We ran r²SCAN on the (10-10) Nb2NiAl3 surface [P63/mmc] (film thickness 8.9 Å) and found that its work function is 4.07 eV.